Computed values

r2SCAN+rVV10 run on freestanding ZrO₂ membrane with (011) faces and 8 cation layers, derived from the polar oIII polymorph (Pca2_1), polar axis ∥ c, 1 O removed and 1 NH put in instead at each surface of a 38 Å² cell (remark: not checked against measurements; it may have no barrier to the lower form; only metastable) finished: change from the bulk in the spacing between cation layers 7 and 8 (counted from the polarization's positive face) = -13.9 %